First-principles data

Formula  Symmetry  Functional  Result
orthorhombic Ta₅Pt₃  Cmmm  r2SCAN meta-GGA  optical dielectric constant (real part, 633 nm) -6.4; imaginary part of the dielectric function at 633 nm 24
FrYMnSe3  Cmcm  r2SCAN+rVV10  electron DOS mass m_de 4.0 m_0; effective density of states in the conduction band at 300 K 2e+20 cm^-3; E(next same-spin CB) − E(lowest CB) 0.02 eV; effective mass of a hole (m*_h) 3.8 m_0; m_dh* 7.3 m_0; effective valence band density of states (300 K) 5e+20 cm^-3